Simulation summary

ZrSe₂ [Pca2₁]; GGA-PBEsol; hole mass (harmonic mean over directions): 0.268 m_e
SnGe₃Se₃Te [Pm], uniaxially strained by +1.5% along [010]; rev-vdW-DF2; hole mass (harmonic mean over directions): 0.302 m_e; energy relative to the unstrained cell: 0.809 meV/atom; uniaxial stress, positive in tension: 0.675 GPa
K₂TaNbO₆ [R3m], +3% (0001) biaxial strain; PW91 (remark: doubtful); hole mass (harmonic mean over directions): 1.668 m_e
PbAg2ZrTe4 [Cmm2], on the lattice of BaAg2ZrTe4; GGA-PBE; hole mass (harmonic mean over directions): 0.840 m_e
Pb₂SnTiO₆ [Fm-3m]; GGA-PBE (remark: doubtful); hole mass (harmonic mean over directions): 1.530 m_e
14H-SiC, +1.6% (0001) biaxial strain; GFN1-xTB (tight binding); hole mass (harmonic mean over directions): 0.738 m_e; energy relative to the unstrained cell: 8.621 meV/atom; mean in-plane stress, positive in tension: 7.450 GPa [measured: unstrained SiC (6H, P63mc): hole mass 1 m_e (single overall value)]
GeO [Cmc2₁]; LDA; hole mass (harmonic mean over directions): 1.021 m_e
cubic ZrO₂, at 3 GPa; GGA-PBE; hole mass (harmonic mean over directions): 0.709 m_e
Pb₂ZrTiO₆ [I4mm], -2% (001) biaxial strain; GGA-PBEsol; hole mass (harmonic mean over directions): 0.477 m_e; energy relative to the unstrained cell: 6.490 meV/atom; mean in-plane stress, positive in tension: -3.442 GPa
Ge5SiP6, sheet, +2.4% biaxial strain in its plane; GGA-PBE; hole mass (harmonic mean over directions): 1.534 m_e
Zn₂GaAl₃O₈ [Cm], -4.5% (010) biaxial strain; LDA (remark: doubtful); hole mass (harmonic mean over directions): 1.646 m_e
HfZr2O6 [C2], -3% uniaxial strain along [001], other dimensions held; GGA-PBE (remark: doubtful); hole mass (harmonic mean over directions): 1.980 m_e
TiSiO4 [P2]; AM05 (remark: doubtful); hole mass (harmonic mean over directions): 2.383 m_e
PbSiN₂ [P3m1], +0.5% (0001) biaxial strain; r²SCAN+rVV10; hole mass (harmonic mean over directions): 0.469 m_e; energy relative to the unstrained cell: 0.849 meV/atom; mean in-plane stress, positive in tension: 1.777 GPa
GeSiC₂ [P3m1]; GGA-PBEsol; hole mass (harmonic mean over directions): 0.560 m_e
RbKS₃ [Cmc2₁]; r²SCAN; hole mass (harmonic mean over directions): 3.050 m_e
SnSiO₄ [Pmma]; GGA-PBE (remark: doubtful); hole mass (harmonic mean over directions): 1.597 m_e
TiSn₃S₄Se₄ [Cm]; r²SCAN; hole mass (harmonic mean over directions): 0.791 m_e
ZrSi₇C₈ [P3m1]; GFN1-xTB (tight binding); hole mass (harmonic mean over directions): 1.264 m_e
GaAl₅P₃As₃ [P3m1]; GGA-PBEsol; hole mass (harmonic mean over directions): 0.287 m_e; shear modulus (Hill average): 43.28 GPa; Young's modulus (Hill average): 109.7 GPa; elastic constant C11: 144.5 GPa; elastic constant C12: 49.83 GPa
BaCaSn₂O₆ [P4/mmm]; PW91 (remark: doubtful); hole mass (harmonic mean over directions): 1.074 m_e
LiBiO₃ [R-3]; LDA; hole mass (harmonic mean over directions): 2.845 m_e
La3SiI5 [P-1]; GGA-PBEsol (remark: doubtful); hole mass (harmonic mean over directions): 0.831 m_e
ZrHfO₄ [I-4m2], same cell size and shape as ZrTiO₄; LDA; hole mass (harmonic mean over directions): 1.014 m_e
Mg₅S₃Se₂ [R3m]; GGA-PBEsol; hole mass (harmonic mean over directions): 0.712 m_e
GeZrO₄ [P4/nbm]; GGA-PBE (remark: doubtful); hole mass (harmonic mean over directions): 2.157 m_e
Ti₄PdPt₃Sn₄ [P-43m], +4.5% shear, axes [110] and [001]; BLYP; hole mass (harmonic mean over directions): 0.813 m_e
BaAl₂SnO₆ [R32]; PBE+U; hole mass (harmonic mean over directions): 1.090 m_e
PbGe₂SiO₈ [P3m1]; r²SCAN; hole mass (harmonic mean over directions): 3.374 m_e
WSSe [P-6m2], -3% (0001) biaxial strain, out-of-plane dimension fixed; SCAN; hole mass (harmonic mean over directions): 0.611 m_e
GaAl₃O₆ [R3], +2.4% (0001) biaxial strain, out-of-plane dimension fixed; GGA-PBE; hole mass (harmonic mean over directions): 1.868 m_e; energy relative to the unstrained cell: 17.13 meV/atom; mean in-plane stress, positive in tension: 12.43 GPa
NaLiS₂ [P3m1]; PBEsol+D3(BJ) (remark: doubtful); hole mass (harmonic mean over directions): 0.825 m_e